DFT results

Al₃GaSb₄ [P-4m2] was studied in PET-OMat-S (machine-learned potential), where its volume equals 30.2 Å³ per atom. AlGa₃N₄ [I-42m] (uniaxial [001] strain of -1.5%) was studied in PBEsol, where its volume equals 11.1 Å³ per atom. Within ωB97X, ScGe2SbSe5 [Cm] is found to have a volume of 28.9 Å³ per atom. CrB-type YGe was studied in LDA, where its volume equals 21.6 Å³ per atom.